DFT results

formula & symmetry & functional & real relative permittivity (n² − k²) at 633 nm & absorptive part ε$_2$ of the complex permittivity for 633 nm light \\
\hline
Sc$_2$WC$_3$ & Pbam, #55 & r²SCAN & 1.9 & 15 \\
PrAu₂Si₂ & I4/mmm, tetragonal & r²SCAN & 3.5 & 18 \\
Zr$_3$CTe$_3$ & P2$_1$/m, #11 & r²SCAN & 8.2 & 12 \\
LaSc$_2$S$_4$ & Cmcm, #63 & r²SCAN & 4.3 & 0.74 \\
SrRh$_2$B$_2$ & Fddd, #70 & r²SCAN & 9.9 & 17 \\
Hf$_2$V$_2$C$_3$ & C2/m, #12 & r²SCAN & -0.12 & 18 \\
La8AsP3Se4 & R-3m & r2SCAN+rVV10 & 4.8 & 0.97 \\
Nb$_2$Ni$_3$Ru$_3$ & Pmmm, #47 & r²SCAN & 2.9 & 45 \\